DFT results

compound & case & theory & remark & result \\
\hline
clean RuO2(110) surface with an adsorbed Pt_2 cluster & lowest-energy 3D or upright configuration & DFT-PBEsol & includes a change of the slab's own moment; the slab's magnetism may be an artefact; the heaped form may be barely stable, or a saddle & closest Pt···Pt contact within the cluster 2.31 angstrom; shortest adsorbate–O(surface) distance 2.05 angstrom; total Bader charge of the cluster 0.06 e; m_s of the cluster (Hirshfeld, net) 1.0 μ_B; adhesion energy from a single-point free-cluster reference at the supported geometry (positive if bound) 2.75 eV \\
a 4-atom Pt cluster on bare TiC(100) & lowest flat-lying form & r2SCAN+rVV10 & - & closest Pt···Pt contact within the cluster 2.66 angstrom; shortest adsorbate–C(surface) distance 1.94 angstrom; total Bader charge of the cluster -1.31 e; m_s of the cluster (Hirshfeld, net) 0.0 μ_B; adhesion energy from a single-point free-cluster reference at the supported geometry (positive if bound) 14.40 eV \\